1. monoclinic NiV₂O₅ [#15]: r2SCAN+U ΔEf -2.13 eV/atom
2. La3TiO6 [P-1]: r2SCAN+U ΔEf -3.61 eV/atom
3. orthorhombic MnGeS₃ [#20]: r2SCAN+rVV10 ΔEf -0.67 eV/atom
4. monoclinic K₃SrF₅ [#11]: r²SCAN ΔEf -3.34 eV/atom